Simulation summary

Q: What does r2SCAN give for VMnRu4Si2 (space group R-3m)?
A: The interband contribution to ε_2 at 3 eV is 27 and the interband contribution to ε_2 at 5 eV is 11.

Task: estimate the r2SCAN result for Pd4Pt5Al4 (space group I4/m).
Answer: interband contribution to ε_2 at 0.5 eV 59, interband contribution to ε_2 at 0.75 eV 67, interband contribution to ε_2 at 1 eV 40, interband contribution to ε_2 at 1.25 eV 31, interband contribution to ε_2 at 1.5 eV 31 and interband contribution to ε_2 at 2 eV 20

Q: What does r2SCAN give for trigonal Sc3Ni4Sn2 (space group P-3m1, no. 164)?
A: The interband contribution to ε_2 at 0.5 eV is 45, the interband contribution to ε_2 at 0.75 eV is 37, the interband contribution to ε_2 at 1 eV is 26, the interband contribution to ε_2 at 1.25 eV is 30, the interband contribution to ε_2 at 1.5 eV is 23 and the interband contribution to ε_2 at 2 eV is 16.

Task: estimate the r2SCAN result for hexagonal HfCu2Zn (space group P63/mmc, no. 194).
Answer: interband contribution to ε_2 at 3 eV 14 and interband contribution to ε_2 at 5 eV 10